- tetragonal ZrO₂, point defect Si_O: DFT (r2SCAN) (remark: this charge state isn't settled) nearest-neighbour Si–Zr distance, charge state -3 2.43 Å, off-center displacement of Si (charge state -3) 0.57 Å, nearest-neighbour Si–Zr distance, charge state -4 2.42 Å, off-center displacement of Si (charge state -4) 0.67 Å